Simulation summary

In experiments on In2Ge2O7 (C2/m), the band gap is 4.43 eV.
Q: What does DFT (PBE) give for In2Ge2O7 (Fd-3m)?
A: The calculated max. energy gap near E_F is 1.071 eV and the calculated HOMO-LUMO energy gap ΔE_HL is 1.071 eV.